With r2SCAN meta-GGA, we obtain for K2Sb2SeTe3 (P1) a length of lattice vector a of 6.795 angstrom, a lattice parameter b of 7.016 angstrom and a unit-cell edge length c of 7.680 angstrom. With DFT (PBEsol), we obtain for MgFeIr2 intermetallic (P4/mmm) a length of lattice vector a of 2.743 angstrom and a unit-cell edge length c of 7.333 angstrom.